DFT results

Crystal & System & Method & Remark & Transition level above valence band of Si (+2/0) [eV] & Transition level above valence band of Si (+1/0) [eV] \\
\hline
O vacancy near the interface of Hf₀.₅Zr₀.₅O₂/SiO₂ on the Si(001) substrate & 0.4 Å into the amorphous SiO2 from interface 3, the second interface of SiO2 with Hf0.5Zr0.5O2, at a site bonded to 1 Hf + 1 Si + 1 Zr & TASK & one site in one model; one charge is only metastable; not converged with the cell's size; the same calculation in HSE06 missed its lab check & -0.43 & -1.43 \\